Computed values

When the •Si≡C3 defect near the Al2O3/4H-SiC(0001) interface (0.9 Å into the 4H-SiC from interface 1, the Si face, (0001), of 4H-SiC against Al2O3, total charge -1, reaction: among the atoms of Si-H + H in a bond of the channel, a step that breaks C-H, Si-H, O-Al and Al-O and forms Si-C, Si-H, O-Al, Al-O, Al-H, Al-O, O-Al and Al-H) is calculated with DFT-r2SCAN (remark: one path at one site in one model; not checked against measurements), the energy of the initial state relative to the neutral dangling bond alone, H2 in the gas and an electron at the conduction edge of 4H-SiC is 1.63 eV and the energy of the final state relative to the neutral dangling bond alone, H2 in the gas and an electron at the conduction edge of 4H-SiC is -0.89 eV.